First-principles data

SnSi₂Ge₃(100) slab (space group I-4m2, #119), H-capped slab of thickness 8.1 Å by SevenNet-0 (machine-learned potential) → surface energy γ relative to the bulk crystal and gas-phase H₂ 0.123 J/m²
diamond-cubic Ge (space group Fd-3m), (110) surface, 4.0 Å film, hydrogen-capped by DFT-PBE → surface energy γ relative to the bulk crystal and gas-phase H₂ 0.350 J/m²
diamond cubic silicon(110) slab, H-capped slab of thickness 9.6 Å by DFT-PBE (remark: doubtful: it includes the strain energy of another functional's geometry) → surface energy γ relative to the bulk crystal and gas-phase H₂ 0.144 J/m²
wurtzite silicon carbide(10-10) slab, H-capped slab of thickness 5.4 Å by DFT (r2SCAN) → surface energy γ relative to the bulk crystal and gas-phase H₂ 0.010 J/m²
zinc-blende Si₀.₅Ge₀.₅(110) slab (space group F-43m, #216), H-capped slab of thickness 7.9 Å by DFT-PBE → surface energy γ relative to the bulk crystal and gas-phase H₂ 0.218 J/m²
ordered Sn₀.₅Ge₀.₅(0001) slab (space group R-3m, #166), H-capped slab of thickness 7.1 Å by RPBE (remark: doubtful: it includes the strain energy of another functional's geometry) → surface energy γ relative to the bulk crystal and gas-phase H₂ 0.317 J/m²
hexagonal diamond tin(0001) slab, H-capped slab of thickness 15.4 Å by r²SCAN+D3(BJ) (remark: doubtful: it includes the strain energy of another functional's geometry) → surface energy γ relative to the bulk crystal and gas-phase H₂ 0.446 J/m²
ordered Sn₀.₂₅Si₀.₇₅(11-20) slab (space group R3m, #160), H-capped slab of thickness 12.2 Å by DFT (LDA) (remark: doubtful: it includes the strain energy of another functional's geometry) → surface energy γ relative to the bulk crystal and gas-phase H₂ 0.059 J/m²
C (space group Fd-3m), (110) surface, 5.0 Å film, hydrogen-capped by DFT-PBE → surface energy γ relative to the bulk crystal and gas-phase H₂ -0.805 J/m²
Si3Ge2Sn (space group Imm2), (100) surface, 8.1 Å film, hydrogen-capped by DFT-PBE → surface energy γ relative to the bulk crystal and gas-phase H₂ 0.216 J/m²
zinc-blende Si₀.₅Sn₀.₅(110) slab, H-capped slab of thickness 10.7 Å by SevenNet-l3i5 (machine-learned potential) → surface energy γ relative to the bulk crystal and gas-phase H₂ 0.538 J/m²